Calculated properties

formula & symmetry & functional & remark & result \\
\hline
Y$_{3}$Au$_{3}$Sb$_{4}$ & I-43d & r²SCAN+SOC & The undoped crystal's own electrons and holes change the coefficient by 10 μV/K or more up to 10¹⁸ per cm³ at 600 K and up to 10¹⁹ at 900 K, and the second set's often at heavier doping and lower temperature too. Those values, of which some even have their sign reversed, hang on the gap, and on giving electrons and holes the same relaxation time. r2SCAN usually makes a gap too narrow. HSE06 gives these bands a gap of 0.86 eV & undoped conductivity over relaxation time (600 K) 0.014 ×10¹⁸ per Ω m s; undoped conductivity over relaxation time (900 K) 0.24 ×10¹⁸ per Ω m s \\
BiSe$_{2}$ (bismuth diselenide) & C2/m & HSE06+SOC & - & undoped conductivity over relaxation time (600 K) 0.00036 ×10¹⁸ per Ω m s; undoped conductivity over relaxation time (900 K) 0.020 ×10¹⁸ per Ω m s \\
K2PtAs2 & Cmcm & r²SCAN+SOC & The undoped crystal's own electrons and holes change the coefficient by 10 μV/K or more up to 10¹⁸ per cm³ at 300 K, up to 10²⁰ at 600 K and up to 10²⁰ at 900 K, and the second set's often at heavier doping and lower temperature too. Those values hang on the gap, and on giving electrons and holes the same relaxation time. r2SCAN usually makes a gap too narrow. HSE06 gives these bands a gap of 0.86 eV & undoped conductivity over relaxation time (c, 300 K) 0.042 ×10¹⁸ per Ω m s; undoped conductivity over relaxation time (c, 600 K) 2.5 ×10¹⁸ per Ω m s; undoped conductivity over relaxation time (c, 900 K) 10 ×10¹⁸ per Ω m s \\
Sr$_{2}$Cu$_{2}$ZrS$_{5}$ & C2/m & r²SCAN+SOC & The undoped crystal's own electrons and holes change the coefficient by 10 μV/K or more up to 10¹⁸ per cm³ at 300 K, up to 10¹⁹ at 600 K and up to 10²⁰ at 900 K, and the second set's often at heavier doping and lower temperature too. Those values, of which some even have their sign reversed, hang on the gap, and on giving electrons and holes the same relaxation time. r2SCAN usually makes a gap too narrow. HSE06 gives these bands a gap of 0.91 eV & undoped conductivity over relaxation time (300 K) 0.0062 ×10¹⁸ per Ω m s; undoped conductivity over relaxation time (600 K) 0.29 ×10¹⁸ per Ω m s; undoped conductivity over relaxation time (900 K) 1.4 ×10¹⁸ per Ω m s \\
γ-indium monoselenide & - & r²SCAN+SOC & The undoped crystal's own electrons and holes change the coefficient by 10 μV/K or more up to 10¹⁸ per cm³ at 900 K, and the second set's often at heavier doping and lower temperature too. Those values hang on the gap, and on giving electrons and holes the same relaxation time. r2SCAN usually makes a gap too narrow. HSE06 gives these bands a gap of 1.13 eV & undoped conductivity over relaxation time (600 K) 0.0012 ×10¹⁸ per Ω m s; undoped conductivity over relaxation time (900 K) 0.029 ×10¹⁸ per Ω m s \\
BaLaCuSeS$_{2}$ & Cmcm & r²SCAN+SOC & - & undoped conductivity over relaxation time (900 K) 0.00051 ×10¹⁸ per Ω m s \\
PdSe2 & C2/c & r²SCAN+SOC & The undoped crystal's own electrons and holes change the coefficient by 10 μV/K or more up to 10¹⁹ per cm³ at 300 K, up to 10²⁰ at 600 K and up to 10²¹ at 900 K, and the second set's often at heavier doping and lower temperature too. Those values, of which some even have their sign reversed, hang on the gap, and on giving electrons and holes the same relaxation time. r2SCAN usually makes a gap too narrow. HSE06 gives these bands a gap of 0.71 eV & undoped conductivity over relaxation time (third, 300 K) 0.12 ×10¹⁸ per Ω m s; undoped conductivity over relaxation time (third, 600 K) 1.8 ×10¹⁸ per Ω m s; undoped conductivity over relaxation time (third, 900 K) 6.0 ×10¹⁸ per Ω m s \\
Bi$_{2}$O$_{2}$Se (bismuth oxyselenide) & C2/c & HSE06+SOC & - & undoped conductivity over relaxation time (900 K) 0.0026 ×10¹⁸ per Ω m s \\
KC$_{3}$O$_{3}$ & Fddd & r²SCAN+SOC & The undoped crystal's own electrons and holes change the coefficient by 10 μV/K or more up to 10¹⁸ per cm³ at 900 K, and the second set's often at heavier doping and lower temperature too. Those values hang on the gap, and on giving electrons and holes the same relaxation time. r2SCAN usually makes a gap too narrow. HSE06 gives these bands a gap of 1.79 eV; The holes are so heavy that they may hop rather than move in bands, which the calculation assumes & undoped conductivity over relaxation time (a, 900 K) 0.0017 ×10¹⁸ per Ω m s; undoped conductivity over relaxation time (b, 900 K) 0.0017 ×10¹⁸ per Ω m s; undoped conductivity over relaxation time (c, 900 K) 0.0022 ×10¹⁸ per Ω m s \\
BiOS & I4/mmm & r²SCAN+SOC & The undoped crystal's own electrons and holes change the coefficient by 10 μV/K or more up to 10¹⁹ per cm³ at 600 K and up to 10²⁰ at 900 K, and the second set's often at heavier doping and lower temperature too. Those values hang on the gap, and on giving electrons and holes the same relaxation time. r2SCAN usually makes a gap too narrow. HSE06 gives these bands a gap of 0.92 eV & undoped conductivity over relaxation time (a, 300 K) 0.00052 ×10¹⁸ per Ω m s; undoped conductivity over relaxation time (a, 600 K) 0.16 ×10¹⁸ per Ω m s; undoped conductivity over relaxation time (a, 900 K) 1.3 ×10¹⁸ per Ω m s; undoped conductivity over relaxation time (c, 300 K) 0.00011 ×10¹⁸ per Ω m s; undoped conductivity over relaxation time (c, 600 K) 0.037 ×10¹⁸ per Ω m s; undoped conductivity over relaxation time (c, 900 K) 0.31 ×10¹⁸ per Ω m s \\
NaCl-type scandium bismuthide & - & r²SCAN+SOC & The undoped crystal's own electrons and holes change the coefficient by 10 μV/K or more up to 10²¹ per cm³ at 300 K, up to 10²¹ at 600 K and up to 10²¹ at 900 K, and the second set's often at heavier doping and lower temperature too. Those values, of which some even have their sign reversed, hang on the overlap, and on giving electrons and holes the same relaxation time. r2SCAN can close a real gap. HSE06 gives these bands no gap & undoped conductivity over relaxation time (300 K) 140 ×10¹⁸ per Ω m s; undoped conductivity over relaxation time (600 K) 140 ×10¹⁸ per Ω m s; undoped conductivity over relaxation time (900 K) 140 ×10¹⁸ per Ω m s \\
Hg3TeS2 & Cc & r²SCAN+SOC & The undoped crystal's own electrons and holes change the coefficient by 10 μV/K or more up to 10¹⁹ per cm³ at 300 K, up to 10²⁰ at 600 K and up to 10²⁰ at 900 K, and the second set's often at heavier doping and lower temperature too. Those values, of which some even have their sign reversed, hang on the gap, and on giving electrons and holes the same relaxation time. r2SCAN usually makes a gap too narrow & undoped conductivity over relaxation time (third, 300 K) 0.55 ×10¹⁸ per Ω m s; undoped conductivity over relaxation time (third, 600 K) 1.7 ×10¹⁸ per Ω m s; undoped conductivity over relaxation time (third, 900 K) 3.2 ×10¹⁸ per Ω m s \\
Ba$_{4}$PdO$_{6}$ & R-3c & r²SCAN+SOC & - & undoped conductivity over relaxation time (a, 900 K) 0.00029 ×10¹⁸ per Ω m s; undoped conductivity over relaxation time (c, 900 K) 0.00049 ×10¹⁸ per Ω m s \\
Ag$_{2}$GeO$_{3}$ (silver metagermanate) & P2$_{1}$2$_{1}$2$_{1}$ & HSE06+SOC & - & undoped conductivity over relaxation time (900 K) 0.0032 ×10¹⁸ per Ω m s \\
Rb$_{6}$AlSb$_{3}$ & P2$_{1}$/m & r²SCAN+SOC & The undoped crystal's own electrons and holes change the coefficient by 10 μV/K or more up to 10¹⁸ per cm³ at 600 K and up to 10¹⁹ at 900 K, and the second set's often at heavier doping and lower temperature too. Those values, of which some even have their sign reversed, hang on the gap, and on giving electrons and holes the same relaxation time. r2SCAN usually makes a gap too narrow. HSE06 gives these bands a gap of 0.89 eV & undoped conductivity over relaxation time (best conducting, 600 K) 0.0045 ×10¹⁸ per Ω m s; undoped conductivity over relaxation time (best conducting, 900 K) 0.086 ×10¹⁸ per Ω m s; undoped conductivity over relaxation time (second, 600 K) 0.0041 ×10¹⁸ per Ω m s; undoped conductivity over relaxation time (second, 900 K) 0.075 ×10¹⁸ per Ω m s; undoped conductivity over relaxation time (third, 600 K) 0.0020 ×10¹⁸ per Ω m s; undoped conductivity over relaxation time (third, 900 K) 0.034 ×10¹⁸ per Ω m s \\
Hf$_{2}$TiNi$_{2}$Pd$_{2}$As$_{4}$ & Pm & r²SCAN+SOC & The undoped crystal's own electrons and holes change the coefficient by 10 μV/K or more up to 10²⁰ per cm³ at 300 K, up to 10²¹ at 600 K and up to 10²¹ at 900 K, and the second set's often at heavier doping and lower temperature too. Those values, of which some even have their sign reversed, hang on the overlap, and on giving electrons and holes the same relaxation time. r2SCAN can close a real gap. HSE06 gives these bands no gap & undoped conductivity over relaxation time (third, 300 K) 5.8 ×10¹⁸ per Ω m s; undoped conductivity over relaxation time (third, 600 K) 8.1 ×10¹⁸ per Ω m s; undoped conductivity over relaxation time (third, 900 K) 11 ×10¹⁸ per Ω m s \\
Zr2TiSe6 & C2/m & r²SCAN+SOC & The undoped crystal's own electrons and holes change the coefficient by 10 μV/K or more up to 10¹⁹ per cm³ at 300 K, up to 10²⁰ at 600 K and up to 10²⁰ at 900 K, and the second set's often at heavier doping and lower temperature too. Those values hang on the gap, and on giving electrons and holes the same relaxation time. r2SCAN usually makes a gap too narrow. HSE06 gives these bands a gap of 0.47 eV & undoped conductivity over relaxation time (third, 300 K) 0.12 ×10¹⁸ per Ω m s; undoped conductivity over relaxation time (third, 600 K) 1.5 ×10¹⁸ per Ω m s; undoped conductivity over relaxation time (third, 900 K) 4.3 ×10¹⁸ per Ω m s \\
Na$_{3}$AgO$_{2}$ & Ibam & r²SCAN+SOC & - & undoped conductivity over relaxation time (a, 900 K) 0.00042 ×10¹⁸ per Ω m s; undoped conductivity over relaxation time (b, 900 K) 0.00033 ×10¹⁸ per Ω m s; undoped conductivity over relaxation time (c, 900 K) 0.00069 ×10¹⁸ per Ω m s \\
ZrRhP & Pnma & HSE06+SOC & - & undoped conductivity over relaxation time (300 K) 15 ×10¹⁸ per Ω m s; undoped conductivity over relaxation time (600 K) 22 ×10¹⁸ per Ω m s; undoped conductivity over relaxation time (900 K) 30 ×10¹⁸ per Ω m s \\
AgNO2 & Imm2 & r²SCAN+SOC & The undoped crystal's own electrons and holes change the coefficient by 10 μV/K or more up to 10¹⁸ per cm³ at 900 K, and the second set's often at heavier doping and lower temperature too. Those values hang on the gap, and on giving electrons and holes the same relaxation time. r2SCAN usually makes a gap too narrow. HSE06 gives these bands a gap of 2.65 eV & undoped conductivity over relaxation time (a, 900 K) 0.0038 ×10¹⁸ per Ω m s; undoped conductivity over relaxation time (b, 900 K) 0.0024 ×10¹⁸ per Ω m s; undoped conductivity over relaxation time (c, 900 K) 0.0061 ×10¹⁸ per Ω m s \\
SbSeS$_{5}$ & P1 & r²SCAN+SOC & - & undoped conductivity over relaxation time (900 K) 0.00018 ×10¹⁸ per Ω m s \\
MoTe$_{4}$Br & P-1 & r²SCAN+SOC & The undoped crystal's own electrons and holes change the coefficient by 10 μV/K or more up to 10¹⁹ per cm³ at 900 K, and the second set's often at heavier doping and lower temperature too. Those values, of which some even have their sign reversed, hang on the gap, and on giving electrons and holes the same relaxation time. r2SCAN usually makes a gap too narrow. HSE06 gives these bands a gap of 1.29 eV & undoped conductivity over relaxation time (best conducting, 600 K) 0.0025 ×10¹⁸ per Ω m s; undoped conductivity over relaxation time (best conducting, 900 K) 0.083 ×10¹⁸ per Ω m s; undoped conductivity over relaxation time (second, 600 K) 0.00097 ×10¹⁸ per Ω m s; undoped conductivity over relaxation time (second, 900 K) 0.032 ×10¹⁸ per Ω m s; undoped conductivity over relaxation time (third, 600 K) 0.00073 ×10¹⁸ per Ω m s; undoped conductivity over relaxation time (third, 900 K) 0.027 ×10¹⁸ per Ω m s \\
ZnIn$_{3}$AsTe$_{4}$ & P1 & r²SCAN+SOC & The undoped crystal's own electrons and holes change the coefficient by 10 μV/K or more up to 10¹⁸ per cm³ at 900 K, and the second set's often at heavier doping and lower temperature too. Those values hang on the gap, and on giving electrons and holes the same relaxation time. r2SCAN usually makes a gap too narrow. HSE06 gives these bands a gap of 1.20 eV & undoped conductivity over relaxation time (600 K) 0.00038 ×10¹⁸ per Ω m s; undoped conductivity over relaxation time (900 K) 0.014 ×10¹⁸ per Ω m s \\
YWC2 & Pnma & r²SCAN+SOC & The undoped crystal's own electrons and holes change the coefficient by 10 μV/K or more up to 10²¹ per cm³ at 300 K, up to 10²¹ at 600 K and up to 10²¹ at 900 K, and the second set's often at heavier doping and lower temperature too. Those values, of which some even have their sign reversed, hang on the overlap, and on giving electrons and holes the same relaxation time. r2SCAN can close a real gap. HSE06 gives these bands no gap & undoped conductivity over relaxation time (300 K) 180 ×10¹⁸ per Ω m s; undoped conductivity over relaxation time (600 K) 180 ×10¹⁸ per Ω m s; undoped conductivity over relaxation time (900 K) 180 ×10¹⁸ per Ω m s \\
Pd3Si & Pnma & r²SCAN+SOC & The undoped crystal's own electrons and holes change the coefficient by 10 μV/K or more up to 10²¹ per cm³ at 300 K, up to 10²¹ at 600 K and up to 10²¹ at 900 K, and the second set's often at heavier doping and lower temperature too. Those values, of which some even have their sign reversed, hang on the overlap, and on giving electrons and holes the same relaxation time & undoped conductivity over relaxation time (300 K) 140 ×10¹⁸ per Ω m s; undoped conductivity over relaxation time (600 K) 150 ×10¹⁸ per Ω m s; undoped conductivity over relaxation time (900 K) 150 ×10¹⁸ per Ω m s \\
InAlSb$_{2}$ & I-42d & HSE06+SOC & - & undoped conductivity over relaxation time (a, 600 K) 4.9e-05 ×10¹⁸ per Ω m s; undoped conductivity over relaxation time (a, 900 K) 0.0048 ×10¹⁸ per Ω m s; undoped conductivity over relaxation time (c, 600 K) 4.6e-05 ×10¹⁸ per Ω m s; undoped conductivity over relaxation time (c, 900 K) 0.0044 ×10¹⁸ per Ω m s \\
HgZnSe2 & Pna21 & HSE06+SOC & - & undoped conductivity over relaxation time (600 K) 0.00029 ×10¹⁸ per Ω m s; undoped conductivity over relaxation time (900 K) 0.012 ×10¹⁸ per Ω m s \\
Ba$_{5}$Cd$_{2}$Sb$_{4}$O$_{2}$ & C2/m & HSE06+SOC & - & undoped conductivity over relaxation time (300 K) 0.0016 ×10¹⁸ per Ω m s; undoped conductivity over relaxation time (600 K) 0.16 ×10¹⁸ per Ω m s; undoped conductivity over relaxation time (900 K) 0.94 ×10¹⁸ per Ω m s \\
LaAg$_{3}$Se$_{3}$ & R-3 & r²SCAN+SOC & - & undoped conductivity over relaxation time (a, 900 K) 0.0015 ×10¹⁸ per Ω m s; undoped conductivity over relaxation time (c, 900 K) 0.0018 ×10¹⁸ per Ω m s \\
BaCuSi$_{2}$P$_{3}$ & P2$_{1}$/m & r²SCAN+SOC & The undoped crystal's own electrons and holes change the coefficient by 10 μV/K or more up to 10¹⁸ per cm³ at 900 K, and the second set's often at heavier doping and lower temperature too. Those values hang on the gap, and on giving electrons and holes the same relaxation time. r2SCAN usually makes a gap too narrow. HSE06 gives these bands a gap of 1.13 eV & undoped conductivity over relaxation time (600 K) 0.0025 ×10¹⁸ per Ω m s; undoped conductivity over relaxation time (900 K) 0.054 ×10¹⁸ per Ω m s \\
Zn$_{2}$Sn$_{2}$AsP$_{3}$ & C2 & HSE06+SOC & - & undoped conductivity over relaxation time (900 K) 0.00092 ×10¹⁸ per Ω m s \\
AgTiF5 & Immm & r²SCAN+SOC & - & undoped conductivity over relaxation time (900 K) 0.00024 ×10¹⁸ per Ω m s \\